First-principles data

## bare Cu(111), bis(diethylamino)silane adsorbed on a full inhibitor layer of aniline (bound by aniline → C6H6N* + ½ H2; 5.4 per nm²), 1.48 nm² cell
r²SCAN+rVV10 results
remark: not checked against measurements
E_ads of the molecule (negative = bound): -0.53 eV

## bare Ru(0001), reaction Al(iBu)3 → C12H26Al* + H* (by C-H scission; Al(iBu)3 = triisobutylaluminium) at a full inhibitor layer of aniline (bound by aniline → C6H6N* + ½ H2; 1.9 per nm²), 1.57 nm² cell
r²SCAN+rVV10 results
remark: not checked against measurements
apparent barrier (transition state vs. separated reactants): -0.79 eV
surface reaction barrier starting from the adsorbed state: 1.19 eV
ΔE‡ shift of the TS level by the inhibitor (inhibited − uninhibited, best site on each): 1.96 eV
reaction energy from the separated reactants to the adsorbed products: -1.71 eV

## methylated a-SiO2 (SiOCH model) with 2.8 Si-CH3 and 1.4 OH per nm², reaction O-H* + NiCp2 → O-Ni(C5H5)* + CpH (NiCp2 = bis(cyclopentadienyl)nickel), supercell area 1.45 nm², p_gas = 10 Pa
transition-state theory on optB88-vdW//r²SCAN+rVV10 results
remark: r2SCAN+rVV10 missed its lab check on sticking probabilities; its electronic state is in doubt; one patch of a glass that a learned potential made; the slab may have a lower form
log10(net TOF / s⁻¹) at 150 °C, without competing reactions: -0.5
log10(net TOF / s⁻¹) at 250 °C, without competing reactions: -0.5
log10(net TOF / s⁻¹) at 350 °C, without competing reactions: -0.5
log10(net TOF / s⁻¹) at 450 °C, without competing reactions: -0.4

## aminated (001) surface of monoclinic HfO2 with bridging NH2 and OH densities of 3.8 and 3.8 nm⁻², respectively, reaction MoO2Cl2 → MoO2Cl(H)* + Cl* (addition of the surface's O-H to its oxo ligand, with what it took from the surface in brackets, in which further bonds part too), cell footprint 1.06 nm²
r²SCAN+rVV10 results
remark: other bonds change too; the slab has a lower form
length of the new H-O bond in the product: 0.96 angstrom
length of the new Mo-O bond in the product: 2.16 angstrom

## Si0.5Ge0.5(100) with Si–Ge dimers each carrying OH on the Si and H on the Ge, the OH alternating sides along the row, reaction O-H* + Hf(NMe2)4 → O-Hf(NMe2)3* + HNMe2 (Hf(NMe2)4 = tetrakis(dimethylamido)hafnium) at a full inhibitor layer of (dimethylamino)trimethylsilane (bound by SiMe3(NMe2) + H* → SiC3H9* + C2H7N; 3.3 per nm²), less one molecule per cell,, supercell area 1.22 nm², p_gas = 10 Pa
transition-state theory on HSE06-D3(BJ)//r²SCAN+rVV10 results
remark: not checked against measurements; from a constrained structure, not a true saddle; one random arrangement of the alloy; with estimated vibrations
Arrhenius parameter E_a for the rate constant from the adsorbed state at 250 °C: 0.28 eV
log10(k/s⁻¹) from the adsorbed state at 250 °C: 6.0
log10(k_−1/s⁻¹) for the reverse step at 250 °C: 5.8
lg of the reactive collision probability at the surface at 250 °C: -6.0

## tungsten (110) surface with an ordered (2×1) oxygen adlayer in three-fold hollows at half-monolayer coverage, reaction [C4H9S]* + HfCl4 → Cl* + [C4H9S]HfCl3 at a full inhibitor layer of butanethiol (bound by BuSH → C4H9S* + ½ H2; 5.3 per nm²), supercell area 1.70 nm², p_gas = 10 Pa
transition-state theory on r²SCAN+rVV10 results
remark: not checked against measurements; from a constrained structure, not a true saddle; with estimated vibrations
Arrhenius parameter E_a for the rate constant from the adsorbed state at 250 °C: 4.40 eV
log10 of the attempt frequency for reaction from the adsorbed state in s⁻¹ at 250 °C: 12.4
log10(k/s⁻¹) from the adsorbed state at 250 °C: -30.0
lg of the reactive collision probability at the surface at 250 °C: -43.7

## a-TiO2 (4.1 OH/nm²) bearing O-MoH(C5H5)2* formed by O-H* + Cp2MoH2 → O-MoH(C5H5)2* + H2, reaction MoH(C5H5)2* + H2 → MoH2(C5H5)2* + H* (with that H on an atom that held the fragment, and then MoC10H12 leaves to the gas), supercell area 1.46 nm², p_gas = 10 Pa
transition-state theory on r²SCAN+rVV10 results
remark: not checked against measurements; an approximate top, which may be no true saddle; an upper limit; one patch of a glass that a learned potential made; with estimated vibrations
log10(net TOF / s⁻¹) at 150 °C, without competing reactions: -4.5
log10(net TOF / s⁻¹) at 250 °C, without competing reactions: -2.9
log10(net TOF / s⁻¹) at 350 °C, without competing reactions: -1.8
log10(net TOF / s⁻¹) at 450 °C, without competing reactions: -1.0

## a-Si3N4 with 4.3 F/nm² and 4.3 NH/nm², reaction N-H* + RuCp2 → N-Ru(C5H5)* + CpH (RuCp2 = bis(cyclopentadienyl)ruthenium), cell footprint 1.16 nm²
r²SCAN+rVV10 results
remark: not checked against measurements; its edge-sharing tetrahedra may be unusually reactive; one patch of a glass that a learned potential made; the slab has a lower form
reaction energy from the separated reactants to the adsorbed products: 0.73 eV
E(separated products) − E(separated reactants): 2.58 eV
energy required to desorb the gaseous product: 1.85 eV

## bare TiN(100), tris(methylcyclopentadienyl)yttrium adsorbed on a full inhibitor layer of butanethiol (bound by BuSH → C4H9S* + ½ H2; 5.6 per nm²), less one molecule per cell,, 1.78 nm² cell
r²SCAN+rVV10 results
remark: not checked against measurements; its electronic state is in doubt; the reference layer relaxed to a lower form
E_ads of the molecule (negative = bound): -0.66 eV

## a-Al2O3 (7.2 OH/nm²), reaction O-H* + Ru(dmpd)2 → O-Ru(dmpd)* + Hdmpd (Ru(dmpd)2 = bis(2,4-dimethylpentadienyl)ruthenium), supercell area 2.22 nm², p_gas = 10 Pa
transition-state theory on optB88-vdW//r²SCAN+rVV10 results
remark: r2SCAN+rVV10 missed its lab check on sticking probabilities; a lower path may exist; one patch of a glass that a learned potential made; the saddle may be that of another motion; the slab has a lower form
Arrhenius parameter E_a for the rate constant from the adsorbed state at 250 °C: 1.18 eV
log10(k/s⁻¹) from the adsorbed state at 250 °C: 0.6
log10(k_−1/s⁻¹) for the reverse step at 250 °C: 8.2
lg of the reactive collision probability at the surface at 250 °C: -5.8

## pristine Mo(110), reaction MoF6 → MoF5* + F* at a full inhibitor layer of aniline (bound by aniline → C6H6N* + ½ H2; 2.6 per nm²), supercell area 1.54 nm², p_gas = 10 Pa
transition-state theory on optB88-vdW//r²SCAN+rVV10 results
remark: not checked against measurements; each molecule is taken to wait as the bound ion; the adsorbed precursor is ionized, so this holds only at about one per cell; the inhibitors move aside, over an unknown barrier; the product can fall back, so it assumes a further step that takes 1 s; with estimated vibrations
log10(net TOF / s⁻¹) at 250 °C, without competing reactions: -4.5
log10(net TOF / s⁻¹) at 400 °C, without competing reactions: -3.7
log10(net TOF / s⁻¹) at 550 °C, without competing reactions: -3.6

## Si(110):H with one Si–H bond per top-layer atom, reaction Ru(dmbd)(CO)3 → Ru(dmbd)(CO)2* + CO (Ru(dmbd)(CO)3 = tricarbonyl(2,3-dimethylbutadiene)ruthenium), supercell area 1.25 nm², p_gas = 10 Pa
transition-state theory on HSE06-D3(BJ)//r²SCAN+rVV10 results
remark: r2SCAN+rVV10 missed its lab check on sticking probabilities
log10(net TOF / s⁻¹) at 150 °C, without competing reactions: -13.6
log10(net TOF / s⁻¹) at 250 °C, without competing reactions: -11.1
log10(net TOF / s⁻¹) at 350 °C, without competing reactions: -9.4
log10(net TOF / s⁻¹) at 450 °C, without competing reactions: -8.1

## hydroxylated rutile SnO2(110), with 4.7 terminal OH and 4.7 bridging OH per nm², tetrakis(dimethylamido)hafnium adsorbed on a full inhibitor layer of (dimethylamino)trimethylsilane (bound by SiMe3(NMe2) + H* → SiC3H9* + C2H7N; 2.3 per nm²), cell footprint 1.29 nm²
HSE06-D3(BJ)//r²SCAN+rVV10 results
remark: not checked against measurements; sensitive to the slab's thickness
E_ads of the molecule (negative = bound): -0.62 eV

## wurtzite-structure (B4) CoO(0001) with 5.7 bridging OH per nm², standing in for the native oxide of cobalt, tricarbonyl(trimethylenemethane)ruthenium adsorbed on a full inhibitor layer of butanethiol (bound by BuSH + OH* → C4H9S* + H2O; 5.7 per nm²), less one molecule per cell,, cell footprint 1.40 nm²
transition-state theory on optB88-vdW//r²SCAN+rVV10 results
remark: not checked against measurements; this method nearly closes the oxide's gap; with estimated vibrations
log10[k_des,mol (s⁻¹)] at 150 °C: 11.1
log10[k_des,mol (s⁻¹)] at 250 °C: 12.3

## model native oxide of W: a-WO3, 4.1 OH nm⁻², reaction O-H* + MoO2Cl2 → O-MoO2Cl* + HCl at a full inhibitor layer of trimethoxy(propyl)silane (bound by Si(nPr)(OMe)3 + H* → SiC5H13O2* + CH4O; 2.0 per nm²), cell footprint 1.46 nm²
r²SCAN+rVV10 results
remark: not checked against measurements; from a constrained structure, not a true saddle; one patch of a glass that a learned potential made
apparent barrier (transition state vs. separated reactants): 0.42 eV
surface reaction barrier starting from the adsorbed state: 1.15 eV
ΔE‡ shift of the TS level by the inhibitor (inhibited − uninhibited, best site on each): 0.72 eV

## amorphous MoO3 with 4.1 OH per nm² (a model of molybdenum's native oxide), carrying the product of Mo(MeCp)(CO)2(NO) → Mo(MeCp)(CO)(NO)* + CO, reaction Mo(MeCp)(CO)(NO)* + H2 → MoH(MeCp)(CO)(NO)* + H* (with that H on an atom that held the fragment, with further changes of bonds), cell footprint 1.46 nm²
rev-vdW-DF2//r²SCAN+rVV10 results
remark: not checked against measurements; a spin crossing wasn't calculated; one patch of a glass that a learned potential made; the precursor's own reaction is doubtful
surface reaction barrier starting from the adsorbed state: 1.02 eV
apparent barrier (transition state vs. separated reactants): 0.94 eV